DFT results

When the vacancy-Al pair (VO–AlTi) in tetragonal SrTiO$_3$ (charge +2, spin 1/2, on the O site with 4 Sr and 2 Ti at a mean 2.49 Å, about C1 symmetry, nucleus: Sr with 11 O at 2.64 to 2.80 Å, 2.67 Å from the atom with the most spin) is calculated with PBEsol on HSE06 geometries (remark: some of the distortion may be the host's own), the quadrupole coupling eQVzz/h of ⁸⁷Sr is -23.4 MHz and the net spin on the atom (in its Voronoi cell) is -0.003 electrons. We ran HSE06 hybrid DFT on the vacancy-Sr pair (VO–SrLa) in A-La$_2$O$_3$ (charge 0, spin 1/2, on the O site with 6 La at a mean 2.73 Å, about Cs symmetry, nucleus: Sr with 6 O at 2.38 to 2.87 Å, part of the defect, 5.65 Å from the atom with the most spin) and found that its quadrupole coupling eQVzz/h of ⁸⁷Sr is 52.2 MHz, its field-gradient asymmetry η is 0.05, its net spin on the atom (in its Voronoi cell) is 0.109 electrons, its net s spin on the atom (in its PAW sphere) is 0.010 electrons, its net p spin on the atom (in its PAW sphere) is 0.005 electrons and its net d spin on the atom (in its PAW sphere) is 0.013 electrons.